First-principles data

| Formula | Case | Theory | Remark | Orientationally averaged ε∞ |
|---|---|---|---|---|
| tetragonal P42/nmc Hf0.5Zr0.5O2 with Pb substituting 6.25% of the cation sites and charge-compensating vacancies on 3.12% of the O sites | cell and ions relaxed to zero stress, single Hf15Zr15Pb2O62 SQS cell | DFT-HSE06 | not checked against measurements; the tetragonal cell is distorted, and is tetragonal only on average | 4.62 |
| t-phase (P42/nmc) Hf0.5Zr0.5O2 with Si dopants on 6.25% of cation sites and non-charge-compensating vacancies on 1.56% of O sites | cell and ions relaxed to zero stress, single Hf15Zr15Si2O63 SQS cell | DFT (LDA) | not checked against measurements; the tetragonal cell is distorted, and is tetragonal only on average; the cell is held, and may deform if free | 5.50 |
| Pca2_1 HfO2:(Gd,Ti) with 6.25% Gd and 3.12% Ti on the cation sublattice and 1.56% charge-compensating V_O on the O sublattice | cell and ions relaxed to zero stress, single Hf29Gd2TiO63 SQS cell | DFT-HSE06 | not checked against measurements | 4.40 |
| tetragonal P42/nmc ZrO2 with Al substituting 6.25% of the cation sites and charge-compensating vacancies on 1.56% of the O sites | epitaxially strained to the (001) plane of the polar phase at -3% biaxial strain, in its own lowest-energy orientation, single Zr30Al2O63 SQS | DFT (LDA) | not checked against measurements | 5.43 |
| O-deficient, Fe-doped monoclinic ZrO2 (P21/c), 12.5% of cation sites holding Fe and 3.12% of O sites empty for charge neutrality | cell and ions relaxed to zero stress, single Zr28Fe4O62 SQS cell | DFT-HSE06 | not checked against measurements | 4.57 |
| Pca2₁ Hf0.5Zr0.5O2 with 3.12% Cd on cation sites, compensated by vacancies on 1.56% of O sites | cell and ions relaxed to zero stress, single Zr16Hf15CdO63 SQS cell | DFT-PBEsol | not checked against measurements | 5.31 |
| tetragonal P42/nmc ZrO2 with La substituting 6.25% of the cation sites and charge-compensating vacancies on 1.56% of the O sites | cell and ions relaxed to zero stress, single Zr30La2O63 SQS cell | DFT-PBEsol | not checked against measurements | 5.52 |
| monoclinic (P21/c) HfO2 with Ga on 9.38% of the cation sites and P on 9.38% of the cation sites | stress-free, one quasi-random Hf26Ga3P3O64 cell | DFT-PBEsol | not checked against measurements | 4.68 |
| tetragonal P42/nmc Hf0.5Zr0.5O2 with Er substituting 6.25% of the cation sites and charge-compensating vacancies on 1.56% of the O sites | cell and ions relaxed to zero stress, single Hf15Zr15Er2O63 SQS cell | DFT (LDA) | not checked against measurements | 5.35 |
| oxygen-deficient tetragonal HfO2 (P42/nmc), 3.12% of O sites vacant with no charge compensation | Hf32O62 supercell in its lowest-energy orientation, clamped to the 0% biaxially strained (111) plane of the polar phase | r2SCAN+rVV10 | not checked against measurements | 5.10 |
| O-deficient, Sr-doped monoclinic HfO2 (P21/c), 6.25% of cation sites holding Sr and 3.12% of O sites empty for charge neutrality | cell and ions relaxed to zero stress, single Hf30Sr2O62 SQS cell | DFT-r2SCAN | not checked against measurements | 4.43 |
| FE-phase HfO2 (Pca21) with [Y] = 12.5% of cation sites, compensating [V_O] = 3.12% of O sites and the dopants filling consecutive cation c-planes one by one | no external stress, supercell composition Hf28Y4O62 | DFT (LDA) | not checked against measurements; a more distorted form of the stress-free polar phase is lower | 5.02 |
| tetragonal P42/nmc Hf0.5Zr0.5O2 with Sr substituting 3.12% of the cation sites and charge-compensating vacancies on 1.56% of the O sites | epitaxially strained to the (001) plane of the polar phase at -3% biaxial strain, in its own lowest-energy orientation, single Zr16Hf15SrO63 SQS | DFT (LDA) | not checked against measurements | 5.35 |
| tetragonal (P42/nmc) HfO2 with Te on 6.25% of the cation sites | stress-free, one quasi-random Hf30Te2O64 cell | DFT-PBEsol | not checked against measurements; the tetragonal cell is distorted, and is tetragonal only on average | 5.30 |
| tetragonal P42/nmc HfO2 with Al substituting 6.25% of the cation sites and charge-compensating vacancies on 1.56% of the O sites | cell and ions relaxed to zero stress, single Hf30Al2O63 SQS cell | DFT (LDA) | not checked against measurements; the tetragonal cell is distorted, and is tetragonal only on average | 5.04 |
| tetragonal ZrO2 (P42/nmc) with Ce on 12.5% of cation sites in a layer-by-layer filling of adjacent cation planes normal to the polar phase's c axis | no external stress, supercell composition Zr28Ce4O64 | r2SCAN+rVV10 | not checked against measurements | 5.35 |
| tetragonal (P42/nmc) HfO2 with Al on 12.5% of the cation sites and compensating vacancies on 3.12% of the O sites, with the dopants filling adjacent cation planes in turn, normal to the polar phase's a axis | no external stress, supercell composition Hf28Al4O62 | DFT-r2SCAN | not checked against measurements; the tetragonal cell is distorted, and is tetragonal only on average; the cell is held, and may deform if free | 4.50 |
| O-deficient, Ni-doped monoclinic HfO2 (P21/c), 6.25% of cation sites holding Ni and 3.12% of O sites empty for charge neutrality | cell and ions relaxed to zero stress, single Hf30Ni2O62 SQS cell | DFT-r2SCAN | not checked against measurements | 4.51 |
| O-deficient, Sm-doped monoclinic Hf0.5Zr0.5O2 (P21/c), 6.25% of cation sites holding Sm and 1.56% of O sites empty for charge neutrality | cell and ions relaxed to zero stress, single Hf15Zr15Sm2O63 SQS cell | DFT-PBEsol | not checked against measurements | 5.04 |
| t-HfO2 (space group P42/nmc) with 6.25% La on cation sites, 1.56% compensating V_O and 1.56% uncompensated V_O, each per O site | cell and ions relaxed to zero stress, single Hf30La2O62 SQS cell | DFT-HSE06 | not checked against measurements; the tetragonal cell is distorted, and is tetragonal only on average | 4.54 |
| tetragonal P42/nmc ZrO2 with Ca substituting 9.38% of the cation sites and charge-compensating vacancies on 4.69% of the O sites | cell and ions relaxed to zero stress, single Zr29Ca3O61 SQS cell | DFT-PBEsol | not checked against measurements; the tetragonal cell is distorted, and is tetragonal only on average | 5.35 |
| cation–anion co-doped tetragonal Hf0.5Zr0.5O2 (P42/nmc) with Gd on 3.12% of cation sites and F on 1.56% of anion sites | cell and ions relaxed to zero stress, single Zr16Hf15GdO63F SQS cell | DFT-PBEsol | not checked against measurements | 5.33 |
| Pca2_1 ZrO2:(La,Y) with 3.12% La and 3.12% Y on the cation sublattice and 1.56% charge-compensating V_O on the O sublattice | cell and ions relaxed to zero stress, single Zr30LaYO63 SQS cell | r2SCAN+rVV10 | not checked against measurements | 5.00 |
| polar orthorhombic (Pca21) Hf0.5Zr0.5O2 with Ti on 6.25% of the cation sites | (111) thin film under +3% biaxial strain, one quasirandom Hf15Zr15Ti2O64 supercell | r2SCAN+rVV10 | not checked against measurements | 4.94 |
| Pca2_1 HfO2:(Y,Si) with 6.25% Y and 3.12% Si on the cation sublattice and 1.56% charge-compensating V_O on the O sublattice | cell and ions relaxed to zero stress, single Hf29Y2SiO63 SQS cell | DFT-HSE06 | not checked against measurements | 4.31 |
| tetragonal polymorph of HfO2 (P42/nmc) | lattice-matched to the polar phase's (101) plane under +2% biaxial strain, in its own preferred orientation by energy | DFT-PBEsol | not checked against measurements; the tetragonal cell is distorted, and is tetragonal only on average | 5.12 |
| ZrO2:Al,Ge (P21/c monoclinic), Al on 12.5% and Ge on 6.25% of cation sites, compensating vacancies on 3.12% of O sites | cell and ions relaxed to zero stress, single Zr26Al4Ge2O62 SQS cell | r2SCAN+rVV10 | not checked against measurements | 4.58 |
| P21/c Hf0.5Zr0.5O2 with 3.12% of the cations replaced by C | cell and ions relaxed to zero stress, single Zr16Hf15CO64 SQS cell | DFT-PBEsol | not checked against measurements | 5.03 |
| Si-doped tetragonal ZrO2 (P42/nmc) with 6.25% of the cation sites substituted | epitaxially strained to the (001) plane of the polar phase at +1% biaxial strain, in its own lowest-energy orientation, single Zr30Si2O64 SQS | DFT (LDA) | not checked against measurements; the tetragonal cell is distorted, and is tetragonal only on average | 5.33 |
| polar Pca2₁ HfO2 with cation-site Y and anion-site F fractions of 12.5% and 6.25% respectively | cell and ions relaxed to zero stress, single Hf28Y4O60F4 SQS cell | DFT-r2SCAN | not checked against measurements | 4.49 |
| tetragonal HfO2:Al,Nb (P42/nmc, 3.12% Al and 3.12% Nb relative to all cations) | cell and ions relaxed to zero stress, single Hf30AlNbO64 SQS cell | DFT (LDA) | not checked against measurements; the cell is held, and may deform if free | 5.22 |
| m-phase ZrO2 (space group P21/c) with 12.5% Ge on the cation sublattice in a clustered, adjacent-site configuration | no external stress, supercell composition Zr28Ge4O64 | DFT-HSE06 | not checked against measurements | 4.48 |